First-principles data

compound  symmetry  system  functional  remark  A_iso(⁶⁹Ga) [MHz]  dipolar hyperfine coupling T(⁶⁹Ga) (A∥ = A_iso + 2T) [MHz]
GaN  -  tantalum substituting for gallium, charge +1, spin 1/2, about Cs symmetry, nucleus: Ga with 4 N at 1.92 to 1.96 Å, 3.27 Å from the atom with the most spin, mean of 2 alike  HSE06  the isotropic part lacks core polarization  132  5.24
beta-Ga2O3  C2/m  C on O's site next to C on O's site, charge +1, spin 1/2, on the O site with 3 Ga at a mean 1.91 Å and the O site with 3 Ga at a mean 1.91 Å, about Ci symmetry, nucleus: Ga with 5 O at 1.94 to 2.11 Å and 1 C at 2.13 Å, 2.13 Å from the atom with the most spin, mean of 2 alike  HSE06  the isotropic part lacks core polarization  595  25.4